the reaction CH3C(O)CHC(CH2)O* → CH3C(O)CHCCH2* + O* on Al/Ir-terminated IrAl(110) by RPBE//rev-vdW-DF2 -> transition-state energy relative to the adsorbed reactant 1.17 eV
decomposition of chemisorbed or physisorbed CH<sub>2</sub> to surface-bound CH and H on N/Ti-terminated TiN(100) by rev-vdW-DF2 (remark: this method missed its lab check) -> transition-state energy relative to the adsorbed reactant 1.05 eV
the reaction Ir(EtCp)(chd)* → Ir(chd)* + (EtCp)* on Ir(211), chd: 1,3-cyclohexadiene by optB88-vdW//rev-vdW-DF2 (remark: the same calculation in rev-vdW-DF2 missed its lab check) -> transition-state energy relative to the adsorbed reactant 0.11 eV, TS energy vs. gas-phase reactant -4.73 eV
the reaction H2* → 2 H* on Ru(10-15) precovered with 2.4 (Cp) per nm², 1.69 nm² cell by RPBE//rev-vdW-DF2 (remark: the search may have missed a lower arrangement of the layer) -> transition-state energy relative to the adsorbed reactant 0.01 eV, reverse activation barrier from the separately adsorbed products 0.58 eV, TS energy vs. gas-phase reactant -0.22 eV
reaction Al(CH3CH(CH2)CH3)(N(CH3)2)* → Al(N(CH3)2)* + CH3CH(CH2)CH3* on Al-terminated Al3Ta(110) by RPBE//rev-vdW-DF2 -> transition-state energy relative to the adsorbed reactant 1.16 eV
decomposition of chemisorbed or physisorbed AlHBr<sub>2</sub> to surface-bound AlHBr and Br on Al/Sc-terminated Al<sub>3</sub>Sc(111) by rev-vdW-DF2 (remark: this method missed its lab check; the saddle has no imaginary mode on a rigid slab; the saddle is mainly another motion than the bond's breaking) -> transition-state energy relative to the adsorbed reactant 0.08 eV, TS energy vs. gas-phase reactant -1.84 eV
surface decomposition of SiF<sub>3</sub>I* to SiF<sub>3</sub>* + I* on the Si termination of TiSi<sub>2</sub>(111) in the C54 phase by RPBE//rev-vdW-DF2 (remark: the reactant is unbound in this method, so this means little) -> transition-state energy relative to the adsorbed reactant 0.47 eV
elementary step BN(C(CH<sub>3</sub>)(NCH<sub>3</sub>))(CH<sub>3</sub>)* → B* + Me-amd* over Ni(111), Me-amd: N,N'-dimethylacetamidinate by rev-vdW-DF2 (remark: this method missed its lab check) -> transition-state energy relative to the adsorbed reactant 1.74 eV
the reaction MoOCl* → MoCl* + O* on Mo(110) precovered with 10.7 O per nm², 1.12 nm² cell by optB88-vdW//rev-vdW-DF2 (remark: the same calculation in rev-vdW-DF2 missed its lab check on clean surfaces' barriers; the layer rearranges into a higher form than its reference, and a lower one may exist; the layer has a lower arrangement that the search missed; the barrier may be too high, as the path starts above the reactants' lowest state; the saddle has no imaginary mode on a rigid slab) -> transition-state energy relative to the adsorbed reactant 1.11 eV
the reaction cyclo[CH(SiH3)CHCHCHCH]* → (Cp)* + SiH3* on Ni/Si-terminated NiSi(111) by r²SCAN+rVV10//rev-vdW-DF2 (remark: the same calculation in rev-vdW-DF2 missed its lab check; a much lower path may exist; the saddle is mainly another motion than the bond's breaking) -> transition-state energy relative to the adsorbed reactant 1.65 eV, TS energy vs. gas-phase reactant -0.46 eV
CH<sub>2</sub>CH* → C<sub>2</sub>H<sub>2</sub>* + H* on the Al-terminated θ-CuAl<sub>2</sub>(001) surface by rev-vdW-DF2 (remark: this method missed its lab check) -> transition-state energy relative to the adsorbed reactant 1.22 eV
the reaction SiO* → O* + Si* on Si-terminated MnP-type RhSi(011) (axes b < a < c) by RPBE//rev-vdW-DF2 -> transition-state energy relative to the adsorbed reactant 1.13 eV, TS energy vs. gas-phase reactant -1.29 eV